Calculated properties

Li7Co5O12 in #2 | r2SCAN+U | electron effective mass along [110]: 4.9 m₀ | electron effective mass along [1−10]: 26 m₀
Na3Y2TiTe6 in C2/m | r2SCAN+rVV10 | effective mass of electrons at an angle of 3° to the crystallographic a axis: 0.84 m₀ | electron effective mass m_e* along the b direction: 2.2 m₀ | effective electron mass at 3° to the ab-plane normal: 6.2 m₀
RbCaSbBr6 in #149 | r2SCAN+rVV10 | in-plane (ab) electron effective mass: 1.3 m₀ | electron effective mass along the c axis: 0.85 m₀
C12H30O24Sm2 in P-1 | r2SCAN+rVV10 | electron effective mass along a: 3.0 m₀
Sr3LaZnRuO8 in #38 | DFT (r2SCAN) | electron effective mass along the c axis: 5.7 m₀ | electron effective mass m_e* along the b direction: 6.6 m₀ | electron effective mass along a: 8.5 m₀
CaCuSbTe3 in #11 | r2SCAN+rVV10 | electron effective mass m_e* along the b direction: 0.19 m₀ | m_e* at 3° from the (100) plane normal: 0.46 m₀ | conduction-band effective mass at 3° from the c axis: 1.4 m₀
K2CdSiO4 in Pca21 | DFT (r2SCAN) | electron effective mass along a: 0.48 m₀ | electron effective mass along the c axis: 0.48 m₀ | electron effective mass m_e* along the b direction: 0.49 m₀
La2O2(O2) in #38 | DFT (r2SCAN) | electron effective mass along a: 0.41 m₀ | electron effective mass m_e* along the b direction: 1.2 m₀ | electron effective mass along the c axis: 1.8 m₀
SrVF7 in #11 | DFT (r2SCAN) | electron effective mass along the c axis: 19 m₀ | electron effective mass m_e* along the b direction: 42 m₀
K2Np3SnS8 in R3m | r2SCAN+rVV10 | in-plane (ab) electron effective mass: 24 m₀ | electron effective mass along the c axis: 26 m₀
Ca3OSe2 in C2/c | DFT (r2SCAN) | m_e* at 25° from the (100) plane normal: 0.71 m₀ | effective mass of electrons at an angle of 2° to [10−1]: 0.94 m₀ | electron effective mass m_e* along the b direction: 3.5 m₀
Sc2Te3 in #71 | r2SCAN+rVV10 | electron effective mass along a: 0.23 m₀ | electron effective mass along the c axis: 0.45 m₀ | electron effective mass m_e* along the b direction: 1.0 m₀